First-principles data

LaMn2C2 (Fddd, no. 70)
functional: r2SCAN meta-GGA
Curie Weiss temperature: -750 K